Calculated properties

We ran B3LYP-D4/C-PCM with 12 explicit outer waters on [Bi(NH₂OH)₂(H₂O)₆]³⁺ in aqueous solution (dodecahedral, singlet, ligand bound by 2 O on N, protonated at amine N ×2; ligand, in any protonation state: hydroxylamine) and found that its mean bond length from Bi to the ligand's O on N is 2.276 Å, its Bi–water bond distance (avg.) is 2.648 Å, its nHB donated to outer-shell waters is 14 and its number of H-bonds accepted from outer-shell waters is 2.